Ca4Cu3NiSi8 [C2/m, no. 12]; DFT (r2SCAN); E_f -0.4 eV/atom
beta-Ga2Se3; hybrid DFT (HSE06); E_f -0.7 eV/atom [expt.: Ga2Se3 (phase not stated): formation enthalpy -406 kJ/mol (298 K, emf cell)]
InGa4As2Sb3 [I-4m2, no. 119]; hybrid DFT (HSE06) (remark: doubtful: it includes the strain energy of another functional's geometry); E_f -0.3 eV/atom
CsHSe [P2_1/m, no. 11]; DFT (r2SCAN); E_f -0.9 eV/atom [expt.: CsHSe (Pm-3m): formation enthalpy -36.7 kcal/mol (298 K)]
Rb2Pt4Se3S3 [P1, no. 1]; hybrid DFT (HSE06); E_f -0.8 eV/atom
YTiPd6 [Pmm2]; hybrid DFT (HSE06); E_f -0.8 eV/atom
Mn4Co8Al2SnSi [C2/m]; MACE-MPA-0 (machine-learned potential); E_f -0.3 eV/atom
TiPt [P4/mmm]; PET-MAD-S 1.6 (machine-learned potential); E_f -1.0 eV/atom
IrNi6Cu2Ag3 [Immm, no. 71]; optPBE-vdW (remark: doubtful: it includes the strain energy of another functional's geometry); E_f 0.2 eV/atom
V5Se2S2 [C2/m]; RPA@r2SCAN; E_f -0.9 eV/atom
Cu4MnSe4 [I-42m, no. 121]; PET-OMat-S (machine-learned potential); E_f -0.2 eV/atom
TaS5 [P21/m], sheet, 1 layer; MACE-MPA-0 (machine-learned potential) (remark: doubtful: it includes the strain energy of another functional's geometry); E_f -0.5 eV/atom